First-principles data

rev-vdW-DF2 run on SnWS2Se2 (P3m1) finished: mass density = 6.564 g/cm³, avg. NN distance rNN = 2.551 Å, a-axis length = 3.550 Å, c = 12.16 Å, mean W-site bond distance (CN = 6) = 2.532 Å
PBE+D3(BJ) run on VSnTe4 (P-3m1) finished: mass density = 6.909 g/cm³, avg. NN distance rNN = 2.837 Å, a-axis length = 3.880 Å, c = 25.08 Å, mean Te-site bond distance (CN = 3) = 2.841 Å
rVV10 run on FeZnO2 (P4mm) finished: mass density = 5.768 g/cm³, avg. NN distance rNN = 1.990 Å, a-axis length = 3.856 Å, c = 2.967 Å, mean Fe-site bond distance (CN = 4) = 1.929 Å
GGA-PBEsol run on tetragonal C2SnTa (P-4m2) finished: mass density = 8.895 g/cm³, avg. NN distance rNN = 2.111 Å, a-axis length = 3.479 Å, c = 4.992 Å, mean Ta-site bond distance (CN = 4) = 2.079 Å
rev-vdW-DF2 run on rhombohedral BiClGeYb (R3m) finished: mass density = 7.083 g/cm³, avg. NN distance rNN = 2.786 Å, a-axis length = 4.238 Å, c = 22.16 Å, mean Bi-site bond distance (CN = 6) = 3.031 Å
GGA-PBEsol run on cubic Br6CsGeNa (F-43m) finished: mass density = 3.697 g/cm³, avg. NN distance rNN = 2.686 Å, a-axis length = 10.84 Å, mean distance between the Br site and its first-shell neighbors = 2.487 Å
GGA-PBE run on Cd2SnGeO6 (R3) finished: mass density = 7.226 g/cm³, avg. NN distance rNN = 2.010 Å, a-axis length = 5.464 Å, c = 13.66 Å, mean Cd-site bond distance (CN = 3) = 2.210 Å
rev-vdW-DF2 run on trigonal ordered WS1.5Se0.5 (P3m1) finished: mass density = 8.214 g/cm³, avg. NN distance rNN = 2.451 Å, a-axis length = 3.208 Å, c = 12.31 Å, mean W-site bond distance (CN = 6) = 2.464 Å
GGA-PBEsol run on γ-Ge3N4 (Fd-3m), +3% uniaxial strain along [001] finished: mass density = 6.404 g/cm³, avg. NN distance rNN = 1.935 Å, shortest N–neighbor distance in the first coordination shell = 1.914 Å, longest center-to-vertex distance in the N coordination polyhedron = 2.037 Å, average lateral strain = -0.846 % [experiment: unstrained Ge3N4 (γ, spinel, Fd-3m): density 6.57 g/cm³]
GGA-PBE run on murdochite-type MnNi6O8, -1% uniaxial strain along [110] (remark: not the ground state) finished: mass density = 6.028 g/cm³, avg. NN distance rNN = 2.009 Å, shortest Ni–neighbor distance in the first coordination shell = 2.090 Å, longest center-to-vertex distance in the Ni coordination polyhedron = 2.116 Å, average lateral strain = 0.347 %
GGA-PBE run on cubic PbZrO3 (Pm-3m) finished: mass density = 7.835 g/cm³, avg. NN distance rNN = 2.267 Å, a-axis length = 4.187 Å, mean Zr-site bond distance (CN = 6) = 2.094 Å [experiment: density 7.9826 g/cm³ (cubic perovskite, 520 K, X-ray density from lattice constant), a = 4.16 Å (cubic perovskite, paraelectric, 523 K)]
DFT-LDA run on monoclinic S2SnSr (P21/c) finished: mass density = 4.571 g/cm³, avg. NN distance rNN = 2.675 Å, a-axis length = 5.829 Å, unit-cell parameter b = 11.54 Å, c = 5.868 Å, conventional unit-cell parameter β = 95.17 °
GGA-PBE run on S (P3121) finished: mass density = 1.647 g/cm³, avg. NN distance rNN = 2.081 Å, c = 4.422 Å, mean S-site bond distance (CN = 2) = 2.081 Å [experiment: S (octahedral (orthorhombic), Fddd): density 2.07 g/cm³ (273 K)]
DFT-LDA run on cubic C4NbTi3 (P-43m), -2% uniaxial strain along [110] finished: mass density = 4.646 g/cm³, avg. NN distance rNN = 2.016 Å, shortest Ti–neighbor distance in the first coordination shell = 2.013 Å, longest center-to-vertex distance in the Ti coordination polyhedron = 2.021 Å, average lateral strain = 0.714 %
GGA-PBE run on tetragonal CaO6SnTi2 (P4/mmm) finished: mass density = 4.843 g/cm³, avg. NN distance rNN = 2.110 Å, a-axis length = 3.914 Å, c = 7.844 Å, mean Sn-site bond distance (CN = 12) = 2.805 Å
r²SCAN run on half-Heusler AuMgSn finished: mass density = 8.471 g/cm³, avg. NN distance rNN = 2.787 Å, a-axis length = 6.436 Å, mean Mg-site bond distance (CN = 4) = 2.787 Å [experiment: a = 6.41 Å (filled zinc blende type)]
rev-vdW-DF2 run on tetragonal ordered PbSe0.25S0.75 (P4/mmm) finished: mass density = 7.652 g/cm³, avg. NN distance rNN = 2.983 Å, a-axis length = 4.251 Å, c = 12.05 Å, mean Pb-site bond distance (CN = 3) = 2.996 Å
rVV10 run on hexagonal Sn3Te8W (P-6m2) finished: mass density = 6.911 g/cm³, avg. NN distance rNN = 3.029 Å, a-axis length = 4.010 Å, c = 26.93 Å, mean Sn-site bond distance (CN = 6) = 3.118 Å
GGA-PBEsol run on tetragonal Cu2H2Pd (I4/mmm) finished: mass density = 9.078 g/cm³, avg. NN distance rNN = 1.787 Å, a-axis length = 2.824 Å, c = 10.80 Å, mean Cu-site bond distance (CN = 5) = 1.963 Å
GGA-PBEsol run on rhombohedral AgINiP (R3m) finished: mass density = 6.759 g/cm³, avg. NN distance rNN = 2.407 Å, a-axis length = 3.515 Å, c = 22.35 Å, mean I-site bond distance (CN = 6) = 2.891 Å
GGA-PBEsol run on Mn3Zn (I4/mmm) (remark: doubtful) finished: mass density = 8.089 g/cm³
rev-vdW-DF2 run on orthorhombic H6MgNiSn2 (Amm2) finished: mass density = 4.397 g/cm³, avg. NN distance rNN = 1.637 Å, a-axis length = 5.424 Å, unit-cell parameter b = 3.251 Å, c = 13.98 Å, mean Ni-site bond distance (CN = 4) = 1.665 Å
GGA-PBEsol run on trigonal ordered Ge0.25Si0.75 (P-3m1) finished: mass density = 3.140 g/cm³, avg. NN distance rNN = 2.370 Å, a-axis length = 3.871 Å, c = 12.79 Å, mean Ge-site bond distance (CN = 4) = 2.394 Å
GGA-PBEsol run on orthorhombic C4Nb2RuW (Pmm2) finished: mass density = 10.18 g/cm³, avg. NN distance rNN = 2.196 Å, a-axis length = 2.828 Å, unit-cell parameter b = 2.929 Å, c = 10.21 Å, mean Ru-site bond distance (CN = 6) = 2.197 Å